Task: estimate the GW (G0W0 from r2SCAN) result for BaCaO2 [Pnma].
Answer: calculated electronic band gap 4.9 eV

Q: What does hybrid DFT (HSE06) give for NaZnVF6 [No. 163]?
A: The max abs(m) in V atomic spheres is 1.56 Bohr magnetons.